Computed values

## C26H26O8 (P-1)
r²SCAN + SOC results
valence spin splitting: 0.00 meV
valence spin splitting coefficient α: 0.00 eV Å
conduction spin splitting: 0.00 meV
conduction spin splitting coefficient α: 0.00 eV Å

## La2N6Sr3U (C2/m)
r²SCAN + SOC results
valence spin splitting: 0.00 meV
valence spin splitting coefficient α: 0.00 eV Å
conduction spin splitting: 0.00 meV
conduction spin splitting coefficient α: 0.00 eV Å